Simulation summary

Within DFT (r2SCAN), substitutional lanthanum on the gallium site in luzonite-type Ga0.75Al0.25As (alloy with ordered site occupancies) is found to have a Bader charge of the La atom (defect charge 0) of 1.65 e.

Within r2SCAN+rVV10, a top La atom (originally bonded to 8 Cl) carrying 1 OCH3 (the surface has 1 Cl fewer) on (10-10)-oriented LaCl3 surface (1.96 nm² surface cell) is found to have a Bader charge of the La atom of 2.16 e, a total Bader charge of the ligands of -0.68 e, an outward displacement of the La atom of -0.01 Å, a length of the La atom's shortest bond to the surface of 2.89 Å and a number of the La atom's remaining bonds to the surface of 7.